Computed values

Ni2AuCuSn4 (P2/m, monoclinic) | SevenNet-l3i5 (machine-learned potential) | bulk modulus B 89 GPa
TaW2Co8Ni (Pmm2) | MACE-MPA-0 (machine-learned potential) | bulk modulus B 252 GPa
Hg7S6Se (Imm2, orthorhombic) | PET-OMat-S (machine-learned potential) | bulk modulus B 47 GPa
ordered Ta0.5Nb0.5WSe4 (Pmm2, orthorhombic) | GFN1-xTB (tight binding) | bulk modulus B 55 GPa
Li2PbSb2O7 (I4/mmm, tetragonal) | MACE-MPA-0 (machine-learned potential) | bulk modulus B 109 GPa
InTe (Pm-3m) | GGA-PBEsol | bulk modulus B 46 GPa; vs observed: bulk modulus 90.2 GPa (8-coordinate, high-pressure phase)
CuMgSe2 (R3m) | PET-OMat-S (machine-learned potential) | bulk modulus B 52 GPa
ordered Ga0.5Al0.5N (R3m, rhombohedral) | PET-MAD-S 1.6 (machine-learned potential) | bulk modulus B 196 GPa
wurtzite Si0.5Ge0.5 | GGA-PBEsol | bulk modulus B 82 GPa
CsY2CAs (P4mm, tetragonal) | PET-OMat-S (machine-learned potential) | bulk modulus B 26 GPa
VNiCu (Imm2, orthorhombic) | PET-OMat-S (machine-learned potential) | bulk modulus B 179 GPa
TiSiO4 (P2, monoclinic) | SevenNet-l3i5+D3(BJ) (machine-learned potential) | bulk modulus B 16 GPa
Cs2AgAsBr6 (Fm-3m) | GGA-PBEsol | bulk modulus B 30 GPa
Al4Te2SeS (P3m1) | PET-OMat-S+D3(BJ) (machine-learned potential) | bulk modulus B 27 GPa
TaSi2C3 (P3m1, trigonal) | PET-MAD-S 1.6 (machine-learned potential) | bulk modulus B 209 GPa
HfSi5N8 (R-3m, rhombohedral) | GFN1-xTB (tight binding) | bulk modulus B 223 GPa
Cd3Bi2S2Cl8 (C2/m, monoclinic) | PET-OMAD-S+D3(BJ) (machine-learned potential) | bulk modulus B 36 GPa
InGaAlAs3 (P3m1, trigonal) | PET-MAD-S 1.6 (machine-learned potential) | bulk modulus B 62 GPa
rock-salt HfN (Fm-3m, cubic) | SevenNet-0 (machine-learned potential) | bulk modulus B 280 GPa; vs observed: bulk modulus 306 GPa (rock salt)
TaC (P-6m2, hexagonal), on the lattice of MoC | GGA-PBEsol | bulk modulus B 464 GPa; vs observed: unstrained TaC (Fm-3m): bulk modulus 330 GPa
β-SrSi2 (I4_1/amd, tetragonal) | MACE-MPA-0 (machine-learned potential) | bulk modulus B 58 GPa; vs observed: SrSi2 (SrSi2 type, P4332): bulk modulus 50.3 GPa
Bi2InGaO6 (R3) | MACE-MPA-0 (machine-learned potential) | bulk modulus B 130 GPa
HfCr2N3 (I4/mmm, tetragonal) | MACE-MPA-0 (machine-learned potential) | bulk modulus B 177 GPa
Pb4SnSe5 (I4/mmm) | GFN1-xTB (tight binding) | bulk modulus B 98 GPa